Simulation summary

hydroxylated α-quartz SiO₂(0001) with 9.7 geminal silanols per nm², etch step (*O)2SiF(OH) + HCl(g) → (*O)SiClF(OH) + *OH (HCl breaking the Si-O back bond), periodic surface cell, 1.44 nm² in area / r²SCAN+rVV10 (remark: the saddle covers only part of the step) / Bader charge of the reacting O atom at the transition state: -1.53 e / Bader charge of the reacting Si atom at the transition state: 3.30 e / Bader charge of the reacting Cl atom at the transition state: -0.77 e / Bader charge of the reacting H atom at the transition state: 0.65 e